Calculated properties

| Compound | Symmetry | System | Functional | Remark | Result |
|---|---|---|---|---|---|
| stannite HgCu2SiTe4 | - | Sb_Si defect, 1-in-5 replacement | r2SCAN+SOC | doubtful | substitutional energy 0.71 eV |
| Ir6TeS3 | R3 | - | r²SCAN | - | DOS within ~0.4 eV of EF 0.668 states/eV per atom |